First-principles data

[HfCl6]²⁻(aq), octahedral coordination, spin singlet; ωB97M-V/SMD//B3LYP-D4 with no outer waters; hafnium–chlorine Wiberg bond order (WBO): 0.72